We ran DFT-PBEsol on the CoPdGeSi (001) surface (#4) (4.7 Å film) and found that its electronic DOS in a window of about ±0.2 eV centered on the Fermi energy is 0.789 states/eV per atom.
When the (0001) surface of Co2Ni (P-3m1) (12.0 Å film) is calculated with DFT (LDA), the electronic DOS in a window of about ±0.2 eV centered on the Fermi energy is 1.187 states/eV per atom, the spin polarization around the Fermi energy is -73.23 % and the highest spin moment of any atom is 1.779 μ_B.